Calculated properties

gaseous GeMe3Br, name: bromotrimethylgermane
functional: ωB97X-D3(BJ)
Ge partial atomic charge (Hirshfeld): 0.40 e
net charge on each methyl ligand from Hirshfeld population analysis: -0.07 e
Br partial atomic charge (Hirshfeld): -0.21 e

gaseous GeF4(py), name: tetrafluoro(pyridine)germanium
functional: ωB97X-D3(BJ)
Ge partial atomic charge (Hirshfeld): 0.63 e
lowest F Hirshfeld atomic charge: -0.26 e
max. Hirshfeld charge on one F atom: -0.24 e
Hirshfeld charge on the pyridine ligand: 0.33 e

gaseous GeFI3⁻, doublet, anion of: fluorotriiodogermane
functional: ωB97X-D3(BJ)
Ge partial atomic charge (Hirshfeld): 0.19 e
F partial atomic charge (Hirshfeld): -0.28 e
per-atom I Hirshfeld charge: -0.30 e
Ge Hirshfeld spin population: 0.24
F Hirshfeld spin population: 0.01
per-atom I Hirshfeld spin population: 0.25

gaseous GeH3(OMe)⁺, doublet, cation of: methoxygermane
functional: ωB97X-D3(BJ)
Ge partial atomic charge (Hirshfeld): 0.55 e
Hirshfeld charge per terminal H on the central Ge atom: 0.01 e
sum of Hirshfeld atomic charges over the OCH3 ligand: 0.42 e
Ge Hirshfeld spin population: 0.02
Hirshfeld atomic spin population of each lone hydrogen atom on the central germanium: 0.02
Hirshfeld α − β electron population of the CH3O fragment: 0.95

gaseous GeBr2I, name: dibromoiodogermyl radical
functional: ωB97X-D3(BJ)
Ge partial atomic charge (Hirshfeld): 0.27 e
per-atom Br Hirshfeld charge: -0.11 e
I partial atomic charge (Hirshfeld): -0.05 e
Ge Hirshfeld spin population: 0.51
per-atom Br Hirshfeld spin population: 0.14
I Hirshfeld spin population: 0.20

gaseous GeH3(SH)⁻, doublet, anion of: (sulfanyl)germane
functional: ωB97X-D3(BJ)
remark: the ion is at best metastable
Ge partial atomic charge (Hirshfeld): -0.10 e
least positive Hirshfeld partial charge on a single terminal hydrogen at the germanium center: -0.16 e
Hirshfeld charge of the most positive terminal H attached to the central Ge: -0.13 e
total Hirshfeld charge of the mercapto group: -0.48 e
Ge Hirshfeld spin population: 0.51
min ρ_spin(terminal H on central Ge, Hirshfeld): 0.03

gaseous GeCl2(OMe)⁺, singlet, cation of: dichloro(methoxo)germanium
functional: ωB97X-D3(BJ)
Ge partial atomic charge (Hirshfeld): 0.76 e
lowest Cl Hirshfeld atomic charge: 0.08 e
max. Hirshfeld charge on one Cl atom: 0.10 e
sum of Hirshfeld atomic charges over the OCH3 ligand: 0.06 e

gaseous Ge(OEt)4, name: tetraethoxygermane
functional: ωB97X-D3(BJ)
Ge partial atomic charge (Hirshfeld): 0.63 e
Hirshfeld charge on each ethoxo ligand: -0.16 e